{"compound": "La5Pd5Ag2", "space_group": "C2/m", "method": "DFT-r2SCAN", "unscreened plasma energy of free electrons [eV]": 2.74, "least unscreened plasma energy over polarisations [eV]": 2.20, "lowest plasmon [eV]": 10.20, "plasmonic quality −ε1/ε2 at 633 nm": 0.06, "sunlight absorbed by an opaque piece [%]": 46, "daylight through a 10 nm film [%]": 35}